DFT results

CeSnO4 (No. 123) / DFT (PBEsol) / ΔH_mix relative to CeO2 (Fm-3m) and SnO2 (Fm-3m) 124.7 meV/atom
CeSn3O8 (No. 221) / MACE-MPA-0 (machine-learned potential) (remark: doubtful: the cell and its end members may not have kept one structure) / ΔH_mix relative to CeO2 (Fm-3m) and SnO2 (Fm-3m) 79.27 meV/atom